First-principles data

Q: What does r²SCAN+rVV10, for the best-conducting or the mean polarisation give for tetragonal ZnAl2Te (space group P4/mmm)?
A: The first plasmon energy Ep (best-conducting or mean polarisation) is 15.61 eV.

Q: What does r²SCAN give for monoclinic La2Be2O5 (space group C2/c)?
A: The static relative permittivity is 37.
Measurements on it find a static permittivity of 25.